First-principles data

DFT-LDA run on Ge₄SSeTe₂ (Fmm2, orthorhombic) (remark: doubtful: it includes the strain energy of another functional's geometry) finished: formation energy from the elements = -0.13 eV/atom
PBEsol+D3 run on Al₂In₂NAs₃ (Cmmm, orthorhombic) (remark: doubtful: it includes the strain energy of another functional's geometry) finished: formation energy from the elements = 0.08 eV/atom
TPSS run on Lu2O3 (Cmcm) (remark: doubtful: it includes the strain energy of another functional's geometry) finished: formation energy from the elements = -3.56 eV/atom [observed: Lu2O3 (body-centred cubic, Ia-3): formation enthalpy = -448.9 kcal/mol (298.15 K)]
DFT (PBEsol) run on MoTlBr6 (Fm-3m) finished: formation energy from the elements = -0.62 eV/atom
DFT (r2SCAN) run on Mg3Se2Te (P3m1) finished: formation energy from the elements = -1.31 eV/atom
DFT (r2SCAN) run on Cs2KRhCl6 (Fm-3m) finished: formation energy from the elements = -1.75 eV/atom
DFT-LDA run on C₂H₁₆B₉N (P2₁, monoclinic) (remark: doubtful: it includes the strain energy of another functional's geometry) finished: formation energy from the elements = -0.13 eV/atom
SCAN run on ZnCdAu₂ (P4/mmm, tetragonal), starting from the P4/mmm structure (remark: doubtful: it includes the strain energy of another functional's geometry) finished: formation energy from the elements = -0.26 eV/atom
r2SCAN+D3(BJ) run on Hf₂TaSSe₅ (Cm, monoclinic) finished: formation energy from the elements = -1.37 eV/atom
DFT (PBEsol) run on AlNiRu₂ (P4/mmm, tetragonal) finished: formation energy from the elements = -0.20 eV/atom
DFT (PBEsol) run on InCo₄Sc₅ (P4/mmm, tetragonal) finished: formation energy from the elements = -0.39 eV/atom
DFT (PBEsol) run on TiPbSe₃ (Amm2, orthorhombic) finished: formation energy from the elements = -0.67 eV/atom